## tetragonal CsRb₂OsO₄ [I4̄m2, #119], ruthenium dopant on an osmium site, sublattice concentration 1/4
r2SCAN results
lattice constant a: 6.610 Å
lattice constant c: 7.756 Å
mean distance from the doped site to its 4 nearest neighbours: 1.880 Å
change in volume per atom: 0.181 %

## tetragonal CaIrSn₃ [I4mm, #107], neutral native tin interstitial, 25-atom supercell
r2SCAN results
largest shift of a host atom: 0.707 Å

## tetragonal AuAl [P4/nmm, #129]
r2SCAN results
density of states within about 0.2 eV of the Fermi level: 0.265 states/eV per atom
mean Fermi velocity: 8.458 10⁵ m/s

## tetragonal Hf₄RhAu [P4/mmm, #123], neutral rhodium vacancy, 24-atom supercell, referenced to the pure elements
HSE06 results
remark: doubtful: it includes the strain energy of another functional's geometry
formation energy: 2.85 eV

## orthorhombic Ag₄Cu [Pmmm, #47], (110) slab, 6.8 Å thick
SevenNet-l3i5 (machine-learned potential) results
surface energy: 0.73 J/m2

## trigonal VSnS₂Se₂ [P3̄m1, #164], indium dopant on a tin site, sublattice concentration 1/4
PBEsol+DMFT results
largest lasting moment of a d shell in the paramagnet: 0.839 μB
largest instantaneous moment of a d shell: 1.952 μB

## tetragonal Zr₅Co₂Ga [I4/mcm, #140], zinc dopant on a gallium site, sublattice concentration 1/4
PET-OMat-S (machine-learned potential) results
substitution energy: 0.75 eV

## monoclinic MgSiPAs [Cc, #9], (010) slab, 4.1 Å thick
mTASK results
ionization potential: 5.80 eV

## hexagonal PbZnSe₂ [P6₃mc, #186], two-dimensional structure, 1-layer
rev-vdW-DF2 results
remark: doubtful
electron affinity: 2.89 eV

## hexagonal Y₃RhGa₃Sn₂ [P6̄2m, #189], (101̄0) slab, 18.6 Å thick
HSE06 results
work function: 3.53 eV

## monoclinic Ca₂CrNbO₆ [P2₁/c, #14], neutral chromium vacancy, 40-atom supercell
PBEsol results
remark: not the ground state; doubtful
computed widest gap near the Fermi level: 0.439 eV

## tetragonal YOs₂Si₂ [I4/mmm, #139], neutral silicon vacancy, 25-atom supercell, referenced to the pure elements
MACE-MPA-0 (machine-learned potential) results
formation energy: 3.91 eV